formula, symmetry, method, result
Pd5La2Ge, "I4mm, no. 107", r2SCAN meta-GGA, real permittivity ε′ at 633 nm 1.5; Im(ε) at 633 nm 18
ReH7C2O5, P-1, r2SCAN+rVV10 shifted to the HSE06 gap, zero-frequency electronic refractive index 1.85; optical dielectric constant 3.42; refractive index n (λ = 589 nm) 1.89; long-wavelength refractive-index anisotropy 0.208; Δn(589 nm) 0.229; Abbe coefficient 27
PtCuAu2, P4mm, r2SCAN meta-GGA, imaginary part of the interband dielectric function at 3 eV 9.2; imaginary part of the interband dielectric function at 5 eV 5.4
SrIn2S4, Cccm, r2SCAN with spin–orbit coupling, spin-orbit-induced spin splitting in the valence band 0.00 meV; spin-splitting coefficient αVB 0.00 eV Å; magnitude of the conduction-band spin splitting 0.00 meV; conduction-band spin-splitting coefficient α 0.00 eV Å
VSbSe3, Pnma, HSE06 hybrid DFT, computed Eg^dir 0.79 eV; computed SOC-corrected band gap 0.77 eV
Mg2Na3H7, "I4/mmm, no. 139", r2SCAN meta-GGA, volume per atom 11.8 Å³/atom
Gd2CN3Cl, "Cmmm, no. 65", HSE06 hybrid DFT, computed band gap Eg 2.85 eV
ordered TiPdCuGa0.5Al0.5, "P-4m2, no. 115", r2SCAN meta-GGA, absorption cross section per unit volume of a small sphere in water from 400 to 700 nm 13 μm²/μm³; absorption cross section per unit volume of a small sphere in water from 700 to 1350 nm 5.4 μm²/μm³
Pd12AuB4, Im-3, r2SCAN meta-GGA, CIELAB lightness L* 80; colour parameter a* -3; b* (CIELAB color) 10; C* 10
Zr3NiBi, P21/m, r2SCAN meta-GGA, DOS at EF with SOC 0.61 per eV per atom
SnY6Te5, "C2/m, no. 12", r2SCAN+rVV10, shortest Y–Sn bond length 2.99 Å; shortest Y–Te bond length 3.08 Å
YCoP, I41md, r2SCAN meta-GGA, real permittivity ε′ at 633 nm -6.2; Im(ε) at 633 nm 14
NiRbPO4, "R-3, no. 148", r2SCAN+U shifted to the HSE06 gap, real part of the refractive index at 589 nm with the electric field perpendicular to c 1.66; index of refraction for c-polarized light (589 nm) 1.65
V4MgO10, "Pmm2, no. 25", r2SCAN+U shifted to the HSE06 gap, zero-frequency electronic refractive index 2.11; optical dielectric constant 4.44; refractive index n (λ = 589 nm) 2.31; long-wavelength refractive-index anisotropy 0.162; Δn(589 nm) 0.127; direct absorption onset at α = 1 μm⁻¹ 2.10 eV
Cu6NbVTe8, P-42m, r2SCAN+rVV10, computed band gap Eg 0.80 eV
Sn6YLa, "P4/mmm, no. 123", r2SCAN meta-GGA, volume per atom 26.8 Å³/atom
ZrInNiSe3, "P2_1/m, no. 11", r2SCAN meta-GGA, magnetization M 0.00 Bohr magnetons per atom
CuAc2P2O, "C2/m, no. 12", r2SCAN meta-GGA, average Bader charge of Ac 1.99 e; average Bader charge of Cu 0.04 e; average Bader charge of P -1.29 e; average Bader charge of O -1.45 e
SnGaInO5, "P2/m, no. 10", r2SCAN meta-GGA, C46 -2.2 GPa
GaRh4Ni4, "I4/mmm, no. 139", r2SCAN meta-GGA, imaginary part of the interband dielectric function at 3 eV 14; imaginary part of the interband dielectric function at 5 eV 5.6
AlCu, "P2_1/m, no. 11", r2SCAN meta-GGA, C46 -4.8 GPa
Au2AgPdBa8, "P2/m, no. 10", r2SCAN meta-GGA, shortest Ba–Pd bond length 3.19 Å; shortest Ba–Au bond length 3.27 Å; shortest Ba–Ag bond length 3.35 Å
Y2MgCo2, Cmmm, r2SCAN meta-GGA, maximum sphere-projected spin moment 1.54 μ_B
Zn3Cu2La, "P6/mmm, no. 191", r2SCAN meta-GGA, volume per atom 16.8 Å³/atom
GaNi2Y2, "Immm, no. 71", r2SCAN meta-GGA, mean Y Bader volume 16.0 Å³; mean Ni Bader volume 19.1 Å³; mean Ga Bader volume 21.5 Å³
ordered HfNiPdIn0.5Al0.5, "P-4m2, no. 115", r2SCAN meta-GGA, electronic DOS at the Fermi energy 0.59 per eV per atom
AlPtIrTi, "I-4m2, no. 119", r2SCAN meta-GGA, plasma frequency 2.36 eV; Fermi velocity vF (rms) 4.83 ×10⁵ m/s; ρλ 45.2 ×10⁻¹⁶ Ω m²; smallest intraband plasma frequency 1.60 eV; maximum Drude plasma frequency 3.40 eV; resistivity–mean free path product along the best axis 23.0 ×10⁻¹⁶ Ω m²
Li2CrO4·2H2O, "P2_12_12_1, no. 19", r2SCAN meta-GGA, bulk modulus 38 GPa
ordered YPt2Ga0.5Al0.5, "P-3m1, no. 164", r2SCAN meta-GGA, shortest Pt–Al bond length 2.61 Å; shortest Pt–Ga bond length 2.61 Å; shortest Y–Pt bond length 2.93 Å
TaCu2RbTe4, "Ama2, no. 40", r2SCAN+rVV10, splitting of the top two valence bands 0.06 eV
Ga2RuLa2, "C2/m, no. 12", r2SCAN meta-GGA, 5d orbital population per La atom (occupied states) 2.2; EF-referenced center of mass of the occupied La 5d partial DOS -1.93 eV; 4f orbital population per La atom (occupied states) 0.2; EF-referenced center of mass of the occupied La 4f partial DOS -1.34 eV; 4d orbital population per Ru atom (occupied states) 7.4; EF-referenced center of mass of the occupied Ru 4d partial DOS -1.93 eV
TlSbO4, "Cmmm, no. 65", r2SCAN meta-GGA, energy above the hull (EAH) 58 meV/atom; E_coh per atom 3.85 eV per atom; crystallographic density Dx 8.17 g/cc; E_form (SOC) -1.163 eV per atom